Simulation summary

NaCaP in F4̄3m, No. 216 by r2SCAN+rVV10 => average volume per atom 25.5 Å3/atom
CaLaNi₄ in F4̄3m, No. 216 by r²SCAN => calculated E_gap 0.00 eV